Relaxed structures from a DFT study of SiH3CH2CHCH2 adsorbed on Co/Si-terminated CoSi2(110)

They can include metastable forms and reference structures, such as a clean host or a free molecule. Learned potentials proposed many of the starting structures, and made any amorphous part.

A slab (C3Co30H8Si61), relaxed in rev-vdW-DF2 with the first 54 atoms held:
102
Lattice="11.3475 0 0 -3.7825 10.6985 0 0 0 27.5" pbc="T T F"
Co 0 0 6
Si 6.935 0.446 6
Si 9.456 1.337 6
Co 5.043 1.783 6
Si 0.63 2.229 6
Si 3.152 3.12 6
Co -1.261 3.566 6
Si 5.674 4.012 6
Si 8.195 4.904 6
Co 3.783 5.349 6
Si -0.63 5.795 6
Si 1.891 6.687 6
Co -2.522 7.132 6
Si 4.413 7.578 6
Si 6.935 8.47 6
Co 2.522 8.915 6
Si -1.891 9.361 6
Si 0.63 10.253 6
Si 1.261 0.446 7.891
Co 8.195 0.892 7.891
Si 3.783 1.337 7.891
Si 6.304 2.229 7.891
Co 1.891 2.675 7.891
Si 8.826 3.12 7.891
Si 0 4.012 7.891
Co 6.935 4.458 7.891
Si 2.522 4.904 7.891
Si 5.043 5.795 7.891
Co 0.63 6.241 7.891
Si 7.565 6.687 7.891
Si -1.261 7.578 7.891
Co 5.674 8.024 7.891
Si 1.261 8.47 7.891
Si 3.782 9.361 7.891
Co -0.63 9.807 7.891
Si 6.304 10.253 7.891
Co 0 0 9.783
Si 6.935 0.446 9.783
Si 9.456 1.337 9.783
Co 5.043 1.783 9.783
Si 0.63 2.229 9.783
Si 3.152 3.12 9.783
Co -1.261 3.566 9.783
Si 5.674 4.012 9.783
Si 8.195 4.904 9.783
Co 3.783 5.349 9.783
Si -0.63 5.795 9.783
Si 1.891 6.687 9.783
Co -2.522 7.132 9.783
Si 4.413 7.578 9.783
Si 6.935 8.47 9.783
Co 2.522 8.915 9.783
Si -1.891 9.361 9.783
Si 0.63 10.253 9.783
Co 8.243 0.916 11.614
Co 6.887 4.435 11.614
Si 5.054 5.801 11.649
Co 0.669 6.279 11.597
Co -0.668 9.768 11.597
Si 1.255 0.447 11.705
Si 3.768 1.284 11.71
Si 6.319 2.197 11.68
Si 8.812 3.154 11.681
Si 0.015 4.065 11.71
Si 2.529 4.902 11.708
Si 7.566 6.643 11.687
Si -1.265 7.532 11.701
Co 5.674 8.024 11.685
Si 1.266 8.517 11.702
Si 3.782 9.406 11.686
Si 6.294 10.249 11.651
Co 1.891 2.674 11.77
Co 5.17 1.528 13.525
Co 9.962 3.827 13.526
Co 3.85 5.436 13.477
Si 1.927 6.81 13.535
Si 7.045 8.348 13.548
Si -1.924 9.241 13.538
Co 7.504 10.613 13.477
Si 9.477 1.468 13.585
Si 0.463 2.28 13.576
Si 3.325 3.074 13.568
Si 5.658 3.881 13.592
Si -0.364 5.897 13.623
Co 8.882 6.887 13.571
Si 4.305 7.705 13.551
Co 2.468 9.164 13.571
Si 0.367 10.156 13.621
Si 7.236 0.549 13.661
Si 7.898 4.805 13.657
C 2.527 3.102 15.315
C 1.252 2.255 15.354
H 1.546 1.194 15.483
H 2.281 4.162 15.522
H 3.275 2.789 16.063
H -0.074 3.693 16.313
H -0.649 2.025 16.399
C 0.261 2.649 16.46
Si 0.957 2.466 18.21
H 1.527 1.093 18.369
H 2.04 3.461 18.469
H -0.128 2.669 19.214

A slab (C3Co30H8Si61), relaxed in rev-vdW-DF2 with the first 54 atoms held:
102
Lattice="11.3475 0 0 -3.7825 10.6985 0 0 0 27.5" pbc="T T F"
Co 0 0 6
Si 6.935 0.446 6
Si 9.456 1.337 6
Co 5.043 1.783 6
Si 0.63 2.229 6
Si 3.152 3.12 6
Co -1.261 3.566 6
Si 5.674 4.012 6
Si 8.195 4.904 6
Co 3.783 5.349 6
Si -0.63 5.795 6
Si 1.891 6.687 6
Co -2.522 7.132 6
Si 4.413 7.578 6
Si 6.935 8.47 6
Co 2.522 8.915 6
Si -1.891 9.361 6
Si 0.63 10.253 6
Si 1.261 0.446 7.891
Co 8.195 0.892 7.891
Si 3.783 1.337 7.891
Si 6.304 2.229 7.891
Co 1.891 2.675 7.891
Si 8.826 3.12 7.891
Si 0 4.012 7.891
Co 6.935 4.458 7.891
Si 2.522 4.904 7.891
Si 5.043 5.795 7.891
Co 0.63 6.241 7.891
Si 7.565 6.687 7.891
Si -1.261 7.578 7.891
Co 5.674 8.024 7.891
Si 1.261 8.47 7.891
Si 3.782 9.361 7.891
Co -0.63 9.807 7.891
Si 6.304 10.253 7.891
Co 0 0 9.783
Si 6.935 0.446 9.783
Si 9.456 1.337 9.783
Co 5.043 1.783 9.783
Si 0.63 2.229 9.783
Si 3.152 3.12 9.783
Co -1.261 3.566 9.783
Si 5.674 4.012 9.783
Si 8.195 4.904 9.783
Co 3.783 5.349 9.783
Si -0.63 5.795 9.783
Si 1.891 6.687 9.783
Co -2.522 7.132 9.783
Si 4.413 7.578 9.783
Si 6.935 8.47 9.783
Co 2.522 8.915 9.783
Si -1.891 9.361 9.783
Si 0.63 10.253 9.783
Co 8.243 0.916 11.614
Co 6.887 4.434 11.614
Si 5.054 5.8 11.649
Co 0.669 6.279 11.597
Co -0.668 9.768 11.597
Si 1.255 0.447 11.706
Si 3.768 1.284 11.71
Si 6.319 2.197 11.68
Si 8.812 3.154 11.681
Si 0.015 4.065 11.709
Si 2.529 4.902 11.708
Si 7.566 6.643 11.687
Si -1.265 7.531 11.701
Co 5.674 8.024 11.684
Si 1.266 8.517 11.702
Si 3.782 9.406 11.686
Si 6.294 10.248 11.65
Co 1.891 2.674 11.77
Co 5.17 1.528 13.525
Co 9.963 3.827 13.526
Co 3.85 5.436 13.477
Si 1.927 6.809 13.535
Si 7.045 8.347 13.548
Si -1.924 9.24 13.537
Co 7.504 10.612 13.477
Si 9.477 1.468 13.585
Si 0.463 2.28 13.577
Si 3.325 3.075 13.567
Si 5.658 3.881 13.592
Si -0.364 5.897 13.624
Co 8.883 6.887 13.571
Si 4.306 7.705 13.551
Co 2.469 9.164 13.571
Si 0.367 10.156 13.621
Si 7.236 0.549 13.661
Si 7.898 4.805 13.656
C 2.527 3.1 15.314
C 1.257 2.246 15.352
H 1.557 1.185 15.47
H 2.276 4.158 15.521
H 3.277 2.79 16.062
H -0.067 3.67 16.334
H -0.64 2 16.401
C 0.27 2.624 16.466
Si 0.977 2.418 18.209
H 1.551 1.044 18.343
H 2.059 3.411 18.477
H -0.102 2.602 19.223

A slab (C3Co30H8Si61), relaxed in rev-vdW-DF2 with the first 54 atoms held:
102
Lattice="11.3475 0 0 -3.7825 10.6985 0 0 0 27.5" pbc="T T F"
Co 0 0 6
Si 6.935 0.446 6
Si 9.456 1.337 6
Co 5.043 1.783 6
Si 0.63 2.229 6
Si 3.152 3.12 6
Co -1.261 3.566 6
Si 5.674 4.012 6
Si 8.195 4.904 6
Co 3.783 5.349 6
Si -0.63 5.795 6
Si 1.891 6.687 6
Co -2.522 7.132 6
Si 4.413 7.578 6
Si 6.935 8.47 6
Co 2.522 8.915 6
Si -1.891 9.361 6
Si 0.63 10.253 6
Si 1.261 0.446 7.891
Co 8.195 0.892 7.891
Si 3.783 1.337 7.891
Si 6.304 2.229 7.891
Co 1.891 2.675 7.891
Si 8.826 3.12 7.891
Si 0 4.012 7.891
Co 6.935 4.458 7.891
Si 2.522 4.904 7.891
Si 5.043 5.795 7.891
Co 0.63 6.241 7.891
Si 7.565 6.687 7.891
Si -1.261 7.578 7.891
Co 5.674 8.024 7.891
Si 1.261 8.47 7.891
Si 3.782 9.361 7.891
Co -0.63 9.807 7.891
Si 6.304 10.253 7.891
Co 0 0 9.783
Si 6.935 0.446 9.783
Si 9.456 1.337 9.783
Co 5.043 1.783 9.783
Si 0.63 2.229 9.783
Si 3.152 3.12 9.783
Co -1.261 3.566 9.783
Si 5.674 4.012 9.783
Si 8.195 4.904 9.783
Co 3.783 5.349 9.783
Si -0.63 5.795 9.783
Si 1.891 6.687 9.783
Co -2.522 7.132 9.783
Si 4.413 7.578 9.783
Si 6.935 8.47 9.783
Co 2.522 8.915 9.783
Si -1.891 9.361 9.783
Si 0.63 10.253 9.783
Co 1.858 2.692 11.612
Co 6.95 4.453 11.615
Co 0.623 6.205 11.623
Co -0.612 9.808 11.619
Si 1.274 0.454 11.665
Si 3.766 1.359 11.691
Si 6.275 2.252 11.702
Si 8.851 3.151 11.721
Si 2.54 4.898 11.708
Si 5.042 5.765 11.7
Si 7.578 6.693 11.684
Si -1.254 7.57 11.683
Co 5.658 8.01 11.667
Si 1.262 8.444 11.686
Si 3.77 9.359 11.69
Si 6.314 10.224 11.658
Co 8.204 0.912 11.75
Si -0.055 3.999 11.782
Co 0.035 0.008 13.507
Si 6.793 0.405 13.466
Si 9.604 1.39 13.452
Si 8.128 4.965 13.516
Co -2.49 7.132 13.546
Si 4.358 7.547 13.508
Si 6.994 8.499 13.501
Si -1.854 9.361 13.532
Co 4.999 1.83 13.565
Si 0.721 2.233 13.591
Si 3.048 3.089 13.572
Si 5.756 4.048 13.588
Co 3.799 5.307 13.573
Si -0.568 5.803 13.592
Si 1.847 6.645 13.553
Co 2.491 8.888 13.556
Si 0.582 10.26 13.556
Co 10.07 3.579 13.792
C 9.129 2.488 15.329
H 8.036 2.579 15.317
H 9.468 1.53 15.764
C 9.9 3.623 15.824
H 9.303 4.508 16.078
H 1.931 4.942 16.08
H 0.3 2.51 16.467
C -0.301 3.382 16.777
Si 0.855 4.845 17.109
H 0.067 6.115 17.122
H -0.736 3.119 17.763
H 1.49 4.652 18.448

A slab (C3Co30H8Si61), relaxed in rev-vdW-DF2 with the first 54 atoms held:
102
Lattice="11.3475 0 0 -3.7825 10.6985 0 0 0 27.5" pbc="T T F"
Co 0 0 6
Si 6.935 0.446 6
Si 9.456 1.337 6
Co 5.043 1.783 6
Si 0.63 2.229 6
Si 3.152 3.12 6
Co -1.261 3.566 6
Si 5.674 4.012 6
Si 8.195 4.904 6
Co 3.783 5.349 6
Si -0.63 5.795 6
Si 1.891 6.687 6
Co -2.522 7.132 6
Si 4.413 7.578 6
Si 6.935 8.47 6
Co 2.522 8.915 6
Si -1.891 9.361 6
Si 0.63 10.253 6
Si 1.261 0.446 7.891
Co 8.195 0.892 7.891
Si 3.783 1.337 7.891
Si 6.304 2.229 7.891
Co 1.891 2.675 7.891
Si 8.826 3.12 7.891
Si 0 4.012 7.891
Co 6.935 4.458 7.891
Si 2.522 4.904 7.891
Si 5.043 5.795 7.891
Co 0.63 6.241 7.891
Si 7.565 6.687 7.891
Si -1.261 7.578 7.891
Co 5.674 8.024 7.891
Si 1.261 8.47 7.891
Si 3.782 9.361 7.891
Co -0.63 9.807 7.891
Si 6.304 10.253 7.891
Co 0 0 9.783
Si 6.935 0.446 9.783
Si 9.456 1.337 9.783
Co 5.043 1.783 9.783
Si 0.63 2.229 9.783
Si 3.152 3.12 9.783
Co -1.261 3.566 9.783
Si 5.674 4.012 9.783
Si 8.195 4.904 9.783
Co 3.783 5.349 9.783
Si -0.63 5.795 9.783
Si 1.891 6.687 9.783
Co -2.522 7.132 9.783
Si 4.413 7.578 9.783
Si 6.935 8.47 9.783
Co 2.522 8.915 9.783
Si -1.891 9.361 9.783
Si 0.63 10.253 9.783
Si 3.759 1.342 11.641
Co 1.872 2.682 11.642
Co 0.598 6.236 11.595
Co 5.678 8.023 11.578
Co -0.581 9.81 11.615
Si 1.312 0.435 11.654
Si 6.31 2.225 11.708
Si 8.81 3.113 11.699
Si 0 4.013 11.663
Co 6.925 4.478 11.692
Si 2.492 4.921 11.681
Si 5.009 5.826 11.69
Si 7.575 6.716 11.697
Si -1.264 7.602 11.684
Si 1.266 8.44 11.677
Si 3.791 9.34 11.718
Si 6.333 10.245 11.727
Co 8.198 0.878 11.777
Si 5.483 4.048 13.445
Co 4.919 1.802 13.474
Co -1.215 3.595 13.489
Si 8.292 4.999 13.499
Co 2.54 8.658 13.526
Co -3.549 10.506 13.514
Si 6.824 0.336 13.586
Si 9.634 1.296 13.577
Si 0.648 2.128 13.573
Si 3.084 3.223 13.572
Co 3.665 5.512 13.562
Si -0.675 5.855 13.574
Si 1.617 6.568 13.644
Co -2.525 7.296 13.562
Si 4.581 7.633 13.601
Si 6.827 8.408 13.551
Si 0.72 10.167 13.595
Si -1.558 9.399 13.681
C 9.035 0.73 15.325
C 7.508 0.617 15.39
H 5.734 10.458 15.525
H 7.234 2.772 15.579
H 5.752 1.849 15.868
H 3.434 10.403 15.943
C 6.849 1.845 16.042
H 9.433 1.444 16.066
Si 7.082 1.946 17.919
H 8.527 2.04 18.284
H 6.512 0.715 18.542
H 6.373 3.147 18.45

A slab (C3Co30H8Si61), relaxed in rev-vdW-DF2 with the first 54 atoms held:
102
Lattice="11.3475 0 0 -3.7825 10.6985 0 0 0 27.5" pbc="T T F"
Co 0 0 6
Si 6.935 0.446 6
Si 9.456 1.337 6
Co 5.043 1.783 6
Si 0.63 2.229 6
Si 3.152 3.12 6
Co -1.261 3.566 6
Si 5.674 4.012 6
Si 8.195 4.904 6
Co 3.783 5.349 6
Si -0.63 5.795 6
Si 1.891 6.687 6
Co -2.522 7.132 6
Si 4.413 7.578 6
Si 6.935 8.47 6
Co 2.522 8.915 6
Si -1.891 9.361 6
Si 0.63 10.253 6
Si 1.261 0.446 7.891
Co 8.195 0.892 7.891
Si 3.783 1.337 7.891
Si 6.304 2.229 7.891
Co 1.891 2.675 7.891
Si 8.826 3.12 7.891
Si 0 4.012 7.891
Co 6.935 4.458 7.891
Si 2.522 4.904 7.891
Si 5.043 5.795 7.891
Co 0.63 6.241 7.891
Si 7.565 6.687 7.891
Si -1.261 7.578 7.891
Co 5.674 8.024 7.891
Si 1.261 8.47 7.891
Si 3.782 9.361 7.891
Co -0.63 9.807 7.891
Si 6.304 10.253 7.891
Co 0 0 9.783
Si 6.935 0.446 9.783
Si 9.456 1.337 9.783
Co 5.043 1.783 9.783
Si 0.63 2.229 9.783
Si 3.152 3.12 9.783
Co -1.261 3.566 9.783
Si 5.674 4.012 9.783
Si 8.195 4.904 9.783
Co 3.783 5.349 9.783
Si -0.63 5.795 9.783
Si 1.891 6.687 9.783
Co -2.522 7.132 9.783
Si 4.413 7.578 9.783
Si 6.935 8.47 9.783
Co 2.522 8.915 9.783
Si -1.891 9.361 9.783
Si 0.63 10.253 9.783
Co 8.201 0.914 11.611
Co 6.953 4.445 11.609
Co 0.623 6.222 11.636
Co 5.667 8.017 11.616
Si 1.257 0.436 11.668
Si 3.788 1.351 11.691
Si 6.3 2.229 11.703
Co 1.87 2.691 11.69
Si 2.537 4.924 11.704
Si 5.051 5.781 11.698
Si 7.568 6.682 11.684
Si -1.268 7.572 11.681
Si 1.281 8.449 11.694
Si 3.782 9.377 11.69
Co -0.619 9.809 11.688
Si 6.297 10.246 11.677
Si 8.869 3.14 11.773
Si -0.055 4.01 11.756
Co 11.325 -0.001 13.533
Si 9.387 1.292 13.545
Si 0.555 2.194 13.477
Si 3.217 3.14 13.504
Si -0.614 5.855 13.524
Co 8.815 7.107 13.547
Si 4.472 7.597 13.547
Si 6.901 8.445 13.545
Si -1.973 9.331 13.489
Si 0.717 10.284 13.488
Si 6.997 0.458 13.581
Co 5.065 1.802 13.565
Si 5.747 4.06 13.586
Si 8.132 4.879 13.565
Co 3.798 5.363 13.572
Si 1.877 6.68 13.563
Co 2.548 8.906 13.555
Co 10.081 3.565 13.811
H 7.736 2.671 15.843
C -0.382 3.462 15.751
H 0.391 4.231 15.822
C 9.608 3.804 15.906
H 9.405 4.875 16.022
H -0.048 2.463 16.052
H 9.986 0.457 16.416
C 8.56 2.904 16.538
Si 9.148 1.288 17.334
H 8.08 3.476 17.355
H 7.945 0.497 17.726
H 9.961 1.597 18.549
